{"formula": "Fe2Co", "sg": "Fmmm", "case": "+1.5% isotropic strain within the (010) plane", "xc": "DFT-PBEsol", "cell volume per atom [Å³/atom]": 11.2}
{"formula": "InAlO3", "sg": "Imma", "xc": "optB88-vdW", "cell volume per atom [Å³/atom]": 10.2}
{"formula": "SnMoS4", "sg": "P-6m2", "xc": "r2SCAN+D3(BJ)", "cell volume per atom [Å³/atom]": 20.0}
{"formula": "Na2PbSiO4", "sg": "Pmmm", "xc": "PBE+D3(BJ)", "cell volume per atom [Å³/atom]": 11.6}